First-principles data

r²SCAN with the coupling to phonons run on Mg3Ti2AlB12 in P6mm, hexagonal, spin-orbit: if heavy finished: Sommerfeld constant from r2SCAN with any spin-orbit coupling correction included = 6.79 mJ/(mol K²)
PBEsol run on ZnAlBO4 in Pnma, orthorhombic finished: compression modulus = 186 GPa
HSE06 run on Ca2V2O7 in P-1 finished: net magnetization = 0.00 μ_B/atom
the Bethe-Salpeter equation for an X-ray absorption spectrum (on r²SCAN's bands) run on Ga2OCl4 in P-1, triclinic, element: O finished: BSE absorption cross-section at the first O K-edge peak = 3.16 Mb
r²SCAN run on LiLuPt3Be13 in P3m1, trigonal finished: cell volume per atom = 10.0 Å³/atom
r²SCAN run on InGa3N4 in P63mc, hexagonal finished: calculated density = 6.38 g/cc, ΔE vs. competing phases = 28 meV/atom, atomisation energy per atom = 4.22 eV atom⁻¹
r²SCAN+U, with HSE06's ε∞ run on Cu2Ti3O8 in C2/m, monoclinic finished: static dielectric constant ε0 = 32.0
r²SCAN run on Hf3CN (012) surface in Fddd, orthorhombic finished: electron work function = 3.21 eV
perturbation theory (r²SCAN) run on Sc5Pt2Au3Sn3Bi2 in Imm2, temperature: 300, bands: hse06, carriers: holes, doping: 19 finished: ion-clamped dielectric constant passed to AMSET = 20.6
r²SCAN run on La2Ir3Al in R-3m finished: ΔEf = -0.87 eV atom⁻¹
r²SCAN run on MoON in I41md finished: net magnetization = 0.00 μ_B/atom
r²SCAN run on TeO2 in P-3m1, (0001) surface finished: γ_surf = 0.04 J/m^2